P-1 HfZrO4(001) [baddeleyite (001)] on P21/m HfS3(001) / r2SCAN+rVV10 / work of separation 0.328 J/m² / shortest distance across 2.93 Å / interface dipole 0.497 eV